Sn3ZnCs2Se8 (P212121, orthorhombic) by vdW-DF-cx → computed smallest valence-to-conduction band separation at the same k-point 0.96 eV; vs measured: band gap = 2.12 eV (orthorhombic)